Compound	Symmetry	Theory	Remark	Result
InAl2N3	Cc	r2SCAN	signs depend on the cell's orientation	electrons' part of the Pockels coefficient (r33) -0.20 pm/V; electrons' part of the Pockels coefficient (r11) -0.18 pm/V
Ti3Pd4Sb4	I-42m	r2SCAN	signs depend on the cell's orientation	electrons' part of the Pockels coefficient (r63) 0.49 pm/V; electrons' part of the Pockels coefficient (r41) 0.49 pm/V